formula & symmetry & case & method & near-Fermi-level density of states (DOS, window half-width ≈ 0.4 eV) [states/eV per atom] \\
\hline
Hf4C2AsTe & P-6m2 & N substituting for C, 1 in 8 & r2SCAN+SOC & 0.256 \\
YZn$_{2}$Al$_{2}$ & #139 & - & DFT-PBEsol & 0.279 \\